First-principles data

cubic Si (111) on top of orthorhombic AlTaO4 (010); r2SCAN+rVV10 with HSE06 band edges; valence band discontinuity ΔEv (positive if higher in Si) 3.79 eV; conduction band discontinuity ΔEc (positive if higher in Si) -0.0752 eV
R-3m KDyS2(0001) on R-3c Al2O3(0001); r2SCAN+rVV10 with HSE06 band edges (remark: 4f levels left out); valence band discontinuity ΔEv (positive if higher in KDyS2) 2.63 eV; conduction band discontinuity ΔEc (positive if higher in KDyS2) -2.40 eV
rock-salt NaI (110) on top of rhombohedral KLaO2 (10-14); r2SCAN+rVV10 with HSE06 band edges; valence band discontinuity ΔEv (positive if higher in NaI) -0.727 eV; conduction band discontinuity ΔEc (positive if higher in NaI) -1.39 eV
R-3 Y6WO12(10-11) on C2/c Y2SiO5(20-1); r2SCAN+rVV10 with HSE06 band edges; valence band discontinuity ΔEv (positive if higher in Y6WO12) 0.266 eV; conduction band discontinuity ΔEc (positive if higher in Y6WO12) -1.88 eV
tetragonal CdSnAs2 (100) on top of cubic ZnGa2O4 (100); r2SCAN+rVV10 with HSE06 band edges; valence band discontinuity ΔEv (positive if higher in CdSnAs2) 3.18 eV; conduction band discontinuity ΔEc (positive if higher in CdSnAs2) -1.05 eV
cubic PbS (111) on top of rhombohedral UO2F2 (0001); r2SCAN+rVV10 with HSE06 band edges; valence band discontinuity ΔEv (positive if higher in PbS) 3.54 eV; conduction band discontinuity ΔEc (positive if higher in PbS) -0.330 eV
rhombohedral Bi2Te2S (0001) on top of orthorhombic GeS (001), fit 2; r2SCAN+rVV10 with HSE06 band edges; valence band discontinuity ΔEv (positive if higher in Bi2Te2S) -0.289 eV; conduction band discontinuity ΔEc (positive if higher in Bi2Te2S) -1.74 eV
hexagonal MoTe2 (0001) on top of zircon-type GdVO4 (100); r2SCAN+rVV10 with HSE06 band edges (remark: 4f levels left out); valence band discontinuity ΔEv (positive if higher in MoTe2) 3.27 eV; conduction band discontinuity ΔEc (positive if higher in MoTe2) 0.0153 eV
F-43m ThNiSn(110) on F-43m InP(110); r2SCAN+rVV10 with HSE06 band edges; valence band discontinuity ΔEv (positive if higher in ThNiSn) 0.691 eV; conduction band discontinuity ΔEc (positive if higher in ThNiSn) -0.458 eV
F-43m CdSe(100) on P42/mnm GeO2(100), fit 2; r2SCAN+rVV10 with HSE06 band edges; valence band discontinuity ΔEv (positive if higher in CdSe) 3.53 eV; conduction band discontinuity ΔEc (positive if higher in CdSe) 1.17 eV
cubic BeSe (110) on top of hexagonal AlN (10-10), fit 2; r2SCAN+rVV10 with HSE06 band edges; valence band discontinuity ΔEv (positive if higher in BeSe) 1.51 eV; conduction band discontinuity ΔEc (positive if higher in BeSe) -0.794 eV
Cmc21 Si2N2O(110) on P42/nmc ZrO2(001); r2SCAN+rVV10 with HSE06 band edges; valence band discontinuity ΔEv (positive if higher in Si2N2O) 1.67 eV; conduction band discontinuity ΔEc (positive if higher in Si2N2O) 2.63 eV
monoclinic LuNbO4 (22-1) on top of orthorhombic Ag3AsS4 (010); r2SCAN+rVV10 with HSE06 band edges; valence band discontinuity ΔEv (positive if higher in LuNbO4) -1.94 eV; conduction band discontinuity ΔEc (positive if higher in LuNbO4) 1.67 eV
cubic GaSb (110) on top of monoclinic HfS3 (001), fit 2; r2SCAN+rVV10 with HSE06 band edges; valence band discontinuity ΔEv (positive if higher in GaSb) 1.91 eV; conduction band discontinuity ΔEc (positive if higher in GaSb) 0.587 eV
rhombohedral InF3 (0001) on top of cubic Si (111); r2SCAN+rVV10 with HSE06 band edges; valence band discontinuity ΔEv (positive if higher in InF3) -5.42 eV; conduction band discontinuity ΔEc (positive if higher in InF3) -0.0961 eV
cubic NaCl (100) on top of cubic Rb3AuO (100); r2SCAN+rVV10 with HSE06 band edges; valence band discontinuity ΔEv (positive if higher in NaCl) -3.53 eV; conduction band discontinuity ΔEc (positive if higher in NaCl) 2.18 eV
P213 FeSi(110) on Pn-3m Cu2O(110); r2SCAN+rVV10 with HSE06 band edges; valence band discontinuity ΔEv (positive if higher in FeSi) 0.114 eV; conduction band discontinuity ΔEc (positive if higher in FeSi) -0.383 eV
cubic GaAs (110) on top of cubic SrTe (100); r2SCAN+rVV10 with HSE06 band edges; valence band discontinuity ΔEv (positive if higher in GaAs) 0.184 eV; conduction band discontinuity ΔEc (positive if higher in GaAs) -0.708 eV
rutile CoF2 (110) on top of 4H SiC (10-10); r2SCAN+rVV10 with HSE06 band edges; valence band discontinuity ΔEv (positive if higher in CoF2) -1.31 eV; conduction band discontinuity ΔEc (positive if higher in CoF2) 0.516 eV
orthorhombic Si2N2O (110) on top of rhombohedral Al2O3 (01-12); r2SCAN+rVV10 with HSE06 band edges; valence band discontinuity ΔEv (positive if higher in Si2N2O) 1.37 eV; conduction band discontinuity ΔEc (positive if higher in Si2N2O) -0.180 eV
P63/mmc WSe2(0001) on I4/mcm SrS2(112); r2SCAN+rVV10 with HSE06 band edges; valence band discontinuity ΔEv (positive if higher in WSe2) -0.541 eV; conduction band discontinuity ΔEc (positive if higher in WSe2) -1.50 eV
cubic InAs (100) on top of orthorhombic RuP2 (101); r2SCAN+rVV10 with HSE06 band edges; valence band discontinuity ΔEv (positive if higher in InAs) 0.0455 eV; conduction band discontinuity ΔEc (positive if higher in InAs) -0.710 eV
tetragonal Si3Ge (210) [diamond structure (310)] on top of cubic NaBr (100); r2SCAN+rVV10 with HSE06 band edges; valence band discontinuity ΔEv (positive if higher in Si3Ge) 2.81 eV; conduction band discontinuity ΔEc (positive if higher in Si3Ge) -1.70 eV
defect chalcopyrite ZnIn2Te4 (100) on top of orthorhombic PbZrO3 (001); r2SCAN+rVV10 with HSE06 band edges; valence band discontinuity ΔEv (positive if higher in ZnIn2Te4) 0.203 eV; conduction band discontinuity ΔEc (positive if higher in ZnIn2Te4) -1.88 eV